| Compound | Space group | Case | Method | Remark | Electron effective mass m* [m0] |
|---|---|---|---|---|---|
| monoclinic As6S2Te7 | C2/m, No. 12 | - | r2SCAN+D3(BJ) | doubtful: the gap is so narrow that the bands may be inverted | 0.17 |
| triclinic C27H22N2O | P-1, No. 2 | at 1 GPa | HSE06+D3(BJ) | - | 2.11 |
| cristobalite-type GeO2 | P4_12_12, No. 92 | +1.2% shear strain between [100] and [001] | HSE | - | 0.45 |
| triclinic C14H12Cl6Si2 | P-1, No. 2 | +1.5% biaxial strain in the (001) plane, other dimensions held | r2SCAN+D3(BJ) | doubtful | 2.84 |
| trigonal MgZn3Se4 | P3m1, No. 156 | - | r2SCAN+D4 | - | 0.14 |
| Mg3Cd2ZnTe6 | P3m1 | - | HSE | - | 0.15 |
| BaSr2CaHf2Ti2O12 | R3m | - | r2SCAN+rVV10 | doubtful: the result may have an error that comes from the set-up or the analysis | 0.97 |
| tetragonal GeSe2 | I-42d, No. 122 | +2.4% biaxial strain in the (001) plane | LAK | - | 0.77 |
| triclinic GaB4As3PSb | P1, No. 1 | - | mTASK | doubtful | 0.29 |
| triclinic C10H10Au2Cl2N2S2 | P-1, No. 2 | - | r2SCAN+rVV10 | doubtful | 3.74 |
| MgZn6Se5Te2 | R3m | +1.6% biaxial strain in the (0001) plane, other dimensions held | GGA-PBEsol | doubtful: the gap is so narrow that the bands may be inverted | 0.08 |
| monoclinic C8H4N2Se2 | P2_1/c, No. 14 | - | HSE06+D3 | doubtful | 3.80 |
| InGaO3 | Cmc21 | +2% biaxial strain in the (010) plane, other dimensions held | rev-vdW-DF2 | - | 0.20 |
| Ag2GeS3 | Cc | - | LDA | - | 0.09 |
| tetragonal Ba5Bi2OTe | P4/mmm, No. 123 | - | LDA | - | 0.16 |
| cubic MgBe3Se4 | P-43m, No. 215 | - | GGA-PBEsol | - | 0.41 |